Calculated properties

At the HSE06 hybrid DFT level, CoPdPt<sub>2</sub>Cu<sub>10</sub> intermetallic (Pm, #6) (remark: doubtful: it includes the strain energy of another functional's geometry) shows a mixing energy relative to CoPtCu<sub>5</sub> and PdPtCu<sub>5</sub> in the R3m structure of -21.00 meV atom⁻¹.